First-principles data

Task: estimate the optB86b-vdW result for Pt2NiGe3 [R3m].
Answer: D(E) averaged from about 0.2 eV below to about 0.2 eV above EF 0.568 states/eV per atom

Task: estimate the HSE06 result for GaB4As3PSb [P1] (-2% biaxial strain in the (100) plane).
Answer: calculated energy gap 1.4 eV